DFT results

V3Cr3W2 (space group R-3m)
functional: mBEEF
remark: doubtful: it includes the strain energy of another functional's geometry
V3W5–V3Cr5 mixing energy (Im-3m endmembers as reference): 37.18 meV per atom